DFT results

Crystal	Space group	Case	Method	Remark	Result
Al	Fm-3m	cleavage through a sheet of Pt on Al sites in the (111) plane, 3.63 Pt per nm² or 1 per 4 primitive cells of the plane, neutral cell, cut between atomic planes 2.30 Å apart, with Pt in the crystal before cleaving	r²SCAN	-	partial charge on platinum from Bader analysis -3.13 e; d_min(Pt-Al) 2.76 angstrom; elongation along the sheet normal -0.11 angstrom
amorphous Pd₇₈Cu₆Si₁₆ with one Pd atom replaced by Pt	-	averaged over the different sites	r²SCAN	a learned potential made the glass	atoms-in-molecules (AIM) charge on Pt -0.69 e; QTAIM atomic volume of Pt 18.4 Å^3; m_Pt 0.0 μ_B; d_NN of Pt 2.38 angstrom
Ru (elemental ruthenium)	Fm3̄m	substitutional Pt on the Ru site at the (111) intrinsic stacking fault	r2SCAN (VASP)	-	platinum Bader net charge at the nearest site to the fault plane -0.5 e; d_min(Pt–Ru) at the site closest to the fault plane 2.663 angstrom; distance of the Pt atom from its nominal position when occupying the site nearest the fault plane 0.03 angstrom; Q_Bader(Pt), far from the fault -0.5 e; distance from Pt to its nearest Ru neighbor in the bulk-like region far from the fault 2.711 angstrom; distance of the Pt atom from its ideal site in the bulk-like region far from the fault 0.00 angstrom
Rh	Fm-3m	Pt on Rh's site at the coherent twin boundary on (111)	r²SCAN	-	platinum Bader net charge at the nearest site to the fault plane -0.33 e; nearest-neighbour distance of Pt at the site closest to the fault plane 2.703 angstrom; Q_Bader(Pt), far from the fault -0.32 e; nearest-neighbor distance of Pt far from the fault 2.706 angstrom; ΔV_rel at a site remote from the fault plane 1.6 Å^3